{"formula": "Fe8Al", "sg": "R-3, no. 148", "xc": "DFT-r2SCAN", "volume per atom [Å³/atom]": 11.8}